Calculated properties

r2SCAN-D4//ωB97X-D3(BJ) predicts that the reactant complex (RC) of the protolysis MoO2F2(g) + N2H4(g) → MoO2(NH2NH)F(g) + HF(g) (total electron spin 0) (remark: not checked against measurements) has a relative enthalpy at 298 K (vs. separated reactants) of -103.0 kJ/mol. r2SCAN predicts that an extra Cu atom in fluorosilicate glass (SiOF) with 7% F (charge +1, Fermi level at the gap centre, ⟨lowest-energy site⟩ averaged over the simulation cells) (remark: not checked against measurements; the glass is a bond-switching model) has an E_sol (ref. bulk Cu) of 2.13 eV and a solution energy (atomic Cu reference) of -1.77 eV. r2SCAN predicts that an In atom (bonded to 6 O; 3.25 Å from the defect) at an O vacancy (charge 0; the missing O was bonded to 1 In and 2 Ga; nearest metals Ga at 2.0 Å, In at 2.1 Å, Ga at 2.3 Å, In at 2.4 Å and In at 3.2 Å) in amorphous In-Ga oxide (In:Ga = 2:1) (remark: such values missed their lab check, which had only other elements; a learned potential made the glass) has a ¹¹⁵In quadrupolar coupling constant C_Q of 188 MHz and an electric field gradient asymmetry parameter of 0.42. r2SCAN+rVV10//rev-vdW-DF2 predicts that AlH(CH3) adsorbed on Al-terminated RuAl(100) precovered with 16.7 O per nm² (1.07 nm² cell) (remark: the same calculation in rev-vdW-DF2 missed its lab check on clean surfaces; the surface itself rearranges; the layer rearranges into a lower form than its reference; an adsorbed state may be short-lived; it binds differently on the clean surface) has a ΔE_ads relative to the clean surface (positive = weaker adsorption) of -3.06 eV. transition-state theory on HSE06-D3(BJ)//r2SCAN+rVV10 gives the reaction Mo(cht)(CO)3 → Mo(cht)(CO)2* + CO (Mo(cht)(CO)3 = tricarbonyl(cycloheptatriene)molybdenum) at a full inhibitor layer of bis(dimethylamino)dimethylsilane (bound by SiMe2(NMe2)2 + H* → SiC4H12N* + C2H7N; 1.8 per nm²) on amorphous Al2O3 surface with an OH density of 7.2 nm⁻² (A = 1.11 nm², P = 10 Pa) (remark: not checked against measurements; from a constrained structure, not a true saddle; one patch of a glass that a learned potential made; the constraint may raise the top; the slab has a lower form; with estimated vibrations) a log10 of net reaction events per site per second at 150 °C, disregarding competing reactions of -23.9, a log10 of net reaction events per site per second at 250 °C, disregarding competing reactions of -19.8 and a log10 of net reaction events per site per second at 350 °C, disregarding competing reactions of -17.0. LAK on r2SCAN geometries predicts that an O atom (neighbours Zn at 1.90 Å (which has 3 O), Zn at 1.90 Å (4 O), In at 2.06 Å (6 O); 3.2 Å from the defect) at an O vacancy holding one H (charge -1; as H on metal; the missing O was bonded to 1 In, 1 Ga and 1 Zn; nearest metals In at 1.7 Å, In at 2.0 Å, In at 2.3 Å, Zn at 2.3 Å and Zn at 3.7 Å) in non-crystalline In–Ga–Zn oxide with [In]:[Ga]:[Zn] = 5:1:6 (remark: such values missed their lab check; a learned potential made the glass; the structure isn't a minimum in HSE06; metals trap two of the electrons, and in HSE06 such forms are almost never as stable as charge +1) has a ¹⁷O C_Q of 4.12 MHz and an electric field gradient asymmetry parameter of 0.57. DLPNO-CCSD(T)/CBS//B3LYP-D4 plus ωB97M-V/SMD solvation predicts that the aqueous cleavage of the Si-N bond of SiF3-NHSiH3 (a cluster model of silicon nitride) by HCl (3 further explicit waters, etchant at 1 mol/L, its parts already together, associative path) (remark: this method missed its lab check) has a relative free energy of the product complex (PC) at 25 °C, with the sum of the isolated reactants set to zero of -24.0 kJ/mol. r2SCAN+rVV10 predicts that the reaction RuCp2 → C10H9Ru* + H* (by C-H scission; RuCp2 = bis(cyclopentadienyl)ruthenium) at a full inhibitor layer of aniline (bound by aniline → C6H6N* + ½ H2; 5.4 per nm²), less one molecule per cell, on bare Cu(111) (1.48 nm² cell) (remark: not checked against measurements) has a reaction energy from the separated reactants to the adsorbed products of 1.98 eV.